Si-site Mg adjacent to C-site P in 4H-CSi (4H polytype, charge +1, nearly C3v symmetry) was studied in DFT-r2SCAN (remark: the ground state's spin is unsure), where its mean distance from Mg to 3 C neighbours (for the defect's Mg, 96-site cell, one k-point) equals 2.073 Å and its net spin moment equals 2 μB.
Within DFT-r2SCAN, hexagonal Si2Ti (P6222) (C40 structure, in shear on (0001) along [-12-10], other stresses relaxed) (remark: not checked against measurements; approximate; only a few wavevectors were tested) is found to have a true stress at the first instability (an elastic one) of 17.4 GPa and an engineering shear strain at the first instability of 26.6 %.
Within DFT-r2SCAN, Mn on Ta's site in ferroelectric LiTaO3 (R3c) is found to have a Bader charge of the Mn atom (defect charge +2) of 2.16 e, a Bader charge of the Mn atom (defect charge -1) of 2.04 e, a Bader charge of the Mn atom (defect charge -2) of 1.87 e and a Bader charge of the Mn atom (defect charge -3) of 1.59 e.
DB_In (back bonds to 2 P + 1 O) near the Al2O3/InP interface on the In-terminated (001) face of InP (0.5 Å into the InP from interface 1, the upper cation-terminated (001) face of InP against Al2O3, total charge 0, reaction: In• + HCl → In-Cl + H) was studied in DFT-r2SCAN (remark: one path at one site in one model; the released atom ends up bonded, not free; a higher saddle may be missing; not checked against measurements), where its forward barrier equals 0.62 eV.
Within RPBE, Bi at the coincidence interface of Cu(111) with Ta-terminated rock-salt TaN(111) (one solute atom per 0.72 nm², matched at 13:9 surface cells, rotated by 13.9°, TaN strained by -2.3% and -2.3%) (remark: not checked against measurements; an idealized interface, with no sites tried inside the TaN; the partner has distorted) is found to have a segregation energy from a substitutional site in bulk Cu (negative if bound) (most stable site) of -0.56 eV.
Within DFT-r2SCAN, Pt at the Σ17 (530)[001] symmetric tilt grain boundary in bcc Mo (substituting for Mo 3.0 Å from the boundary plane, one solute atom per 0.87 nm²) (remark: this method missed its lab check) is found to have a segregation energy from a substitutional site in bulk Mo (negative if bound) of -0.78 eV.
The reaction AsH3(g) → AsH2* + H* (dissociative adsorption; AsH2 goes to the Al rest atom and H to the Al adatom) at an adatom and the nearest rest atom (bare Al and bare Al) on clean AlN(0001)-2×2 with Al adatoms (1.00 nm² cell) was studied in rev-vdW-DF2//r²SCAN+rVV10 (remark: not checked against measurements), where its adsorption energy before reaction (negative if bound) equals -1.02 eV and its reaction energy (from the separated reactants to the product, at the best site found) equals -1.80 eV.
The band of the bend of OH bonded to Hf (mixed with the bend of OH bonded to two Hf; Hf-O stretch of OH bonded to two Hf; the lower in wavenumber of 2 such; one mode per cell) on amorphous HfO2 surface with 6.7 OH groups per nm² (1.2 nm² cell) was studied in DFT-PBEsol (remark: not checked against measurements; one small patch, and a learned potential made the glass), where its infrared intensity (per cell, field normal to the surface) equals 8.9 km/mol.
An O atom (bonded to 2 In and 1 Ga at 1.92 to 2.13 Å) in amorphous In-Ga-Zn-O (In:Ga:Zn = 10:1:1) (defect-free, quenched sample 6) was studied in DFT-r2SCAN (remark: such values missed their lab check; a learned potential made the glass; the sign means little, as η is near 1), where its quadrupole coupling C_Q of ¹⁷O equals 4.33 MHz and its field-gradient asymmetry η equals 0.91.
Within optB88-vdW//rev-vdW-DF2, loss of one H from BHOC(CF3)(CHC(CF3)(O))* to form BOC(CF3)(CHC(CF3)(O))* and H* on rhodium (100) (remark: the same calculation in rev-vdW-DF2 missed its lab check) is found to have an activation barrier from the adsorbed reactant of 0.28 eV.
One NH3 molecule in GeS2 in the amorphous state (at one cell's bottleneck, centred 2.23 Å from the nearest atom of the undisturbed glass, closest contact N to Ge 2.23 Å) was studied in rev-vdW-DF2 on r²SCAN+rVV10 geometries (remark: not checked against measurements; a learned potential made the glass; a lower path may be missing), where its barrier to permeation (highest point of the easiest path through the glass, relative to the free gas) equals -0.13 eV and its barrier to diffusion (highest point of the easiest path through the glass, relative to the lowest site) equals 0.85 eV.
Within HISS, the In_Si–H complex near the Si(001)/HfO2 interface (3.0 Å into the Si from interface 1, the upper (001) face of Si against HfO2) (remark: one site in one model; its depth differs with its charge; not checked against measurements) is found to have a passivation reaction energy (negative if exothermic) exchanging atoms with H2 molecules (Fermi level at mid-gap of Si) of -0.54 eV.
Within HSE06 on r²SCAN geometries, an O atom (bonded to 3 Ga; 3.08 Å from the defect) at interstitial H (charge -1; as H on metal; nearest metals Ga at 1.5 Å, In at 2.7 Å, Ga at 2.8 Å, Ga at 3.5 Å and Ga at 3.6 Å) in amorphous In-Ga oxide (In:Ga = 1:2) (remark: such values missed their lab check; a learned potential made the glass; usually not the lowest form at this charge; includes a lasting rearrangement of the glass) is found to have a quadrupole coupling C_Q of ¹⁷O of 5.55 MHz.
Within B3LYP-D4/C-PCM, the wet-etch step in which HCl in water breaks the Hf-O bond of the HfO2 cluster model HfF3-OHf(OH)3 (3 further explicit waters, etchant at 1 mol/L, its parts already together, a path on which the metal first binds the new group) (remark: this method missed its lab check; the metal has fewer neighbors than in many solids, so may react far more easily than its film; the metal may hold too few waters; ωB97M-V's barriers on metals are below measured ones; forms with a further bridge, which can be much lower, were left out) is found to have a Gibbs energy rise at 25 °C (between the two points that set ωB97M-V's barrier) of 58.5 kJ/mol.
Within LAK on r²SCAN geometries, an O atom (bonded to 2 In, 1 Ga and 1 Zn; 3.31 Å from the defect) at an O vacancy (charge +2; the missing O was bonded to 1 Ga and 2 Zn; nearest metals Zn at 2.0 Å, Ga at 2.4 Å, Zn at 2.7 Å, Zn at 2.8 Å and Ga at 3.3 Å) in amorphous In-Ga-Zn-O (In:Ga:Zn = 2:1:3) (remark: such values missed their lab check; a learned potential made the glass; includes a lasting rearrangement of the glass) is found to have a quadrupole coupling C_Q of ¹⁷O of 2.71 MHz.
Within rev-vdW-DF2, dissociation of adsorbed CH3NH2 into adsorbed CH3 and NH2 on the (101) surface of θ-CuAl2, Al/Cu-terminated is found to have a C-N distance in the transition state (breaking bond) of 2.16 Å, a magnitude of the transition state's imaginary frequency (rigid slab) of 529 cm-1, a net Bader charge on the adsorbate in the transition state of -0.57 e and a zero-point correction to the forward barrier of -0.15 eV.
An ordered monolayer of the thiol C10H5F17S (R-SH → RS* + ½ H2, R = 1H,1H,2H,2H-perfluorodecyl) on clean Ti(0001) (3.37 molecules per nm², 1 per cell) was studied in r²SCAN+rVV10 on rev-vdW-DF2 geometries (remark: not checked against measurements; r2SCAN+rVV10's magnetism here may be an artefact; without spin, though the layer may be magnetic), where its reaction energy per molecule (from the uncoated surface and the gas, negative if favourable) equals -3.76 eV.
Within r²SCAN+rVV10, the band of the bend of OH bonded to Ga and In (mixed with the Mo-O stretch of O bonded to Ga and Mo; the 2nd highest in wavenumber of 3 such; one mode per cell) at the reacting site after the step O-H* + MoO2Cl2 → O-MoO2Cl* + HCl on amorphous InGaZnO4 with 6.9 OH per nm² (1.2 nm² cell) (remark: not checked against measurements; one small patch, and a learned potential made the glass; the product may have lower forms) is found to have an infrared intensity (per cell, field normal to the surface) of 0.2 km/mol.
Within TASK on r²SCAN geometries, InSb:Si (F-43m, N_Si = 4.5×10²⁰ cm⁻³, 3.12% of Sb sites) (periodic array of neutral dopants, at the undoped r2SCAN+rVV10 lattice, no spin-orbit coupling) (remark: not checked against measurements) is found to have a band velocity relative to the undoped band's (corrected for the array's band folding, at the Fermi surface) of 0.99, a spectral weight kept by the unfolded band (at the Fermi surface) of 99 %, a share of the band on Si (at the Fermi surface) of 1.6 % and a share of the band on the replaced atom before doping (at the Fermi surface) of 2.5 %.
The band of the umbrella of CH3 bonded to Si (3 modes per cell) at the reacting site after the step SiMe3Cl → SiMe3* + Cl* on Al2O3(0001) (α phase, bare surface) (1.4 nm² cell) was studied in r²SCAN+rVV10 (remark: such values missed their lab check in r2SCAN+rVV10; other bonds also changed, which the equation doesn't show; the product may have lower forms), where its harmonic wavenumber (intensity-weighted mean) equals 1262 cm-1 and its harmonic wavenumber with D in place of H equals 1000 cm-1.
Within HSE06 on r²SCAN geometries, an O atom (bonded to 3 In at 2.00 to 2.13 Å) in indium gallium oxide (amorphous, 3 In per 1 Ga) (defect-free, quenched sample 6) (remark: such values missed their lab check; a learned potential made the glass) is found to have a quadrupole coupling C_Q of ¹⁷O of 5.26 MHz.
The reaction Se-Se + CH3OH → Se-OCH3 + H-Se of one molecule with one Se-Se bond in GeSe2 in the amorphous state (at one 2.31 Å bond picked for a low product, with the attacked Se bonded to 1 Se and 1 Ge, and the leaving Se to 1 Se and 1 Ge at an angle of 108° to the bond, at the transition state) was studied in r²SCAN+rVV10 (remark: a learned potential made the glass; the highest of 2 saddles), where its Bader charge of the attacked Se equals 0.33 e, its Bader charge of the leaving Se equals 0.02 e, its Bader charge of the molecule's O equals -1.00 e and its Bader charge of the transferred H equals 0.00 e.
N on O's site next to S on O's site in wurtzite ZnO (P63mc) (charge 0, spin 1/2, about Cs symmetry, nucleus: Zn with 1 N at 1.97 Å and 3 O at 2.00 Å, 1.97 Å from the atom with the most spin) was studied in DFT-HSE06 (remark: the isotropic part lacks core polarization), where its isotropic ⁶⁷Zn hyperfine coupling a equals -15.4 MHz and its axial ⁶⁷Zn hyperfine coupling b (A∥ = a + 2b) equals 2.67 MHz.
the gas-phase ion-pair formation e⁻ + AlMe2(NC4H8) → AlMe2⁻ + NC4H8⁺ (rearranged) + e⁻ (ligand: pyrrolidino) was studied in CCSD(T)//ωB97X-D3(BJ) (remark: not checked against measurements), where its thermochemical threshold energy at 0 K equals 8.36 eV.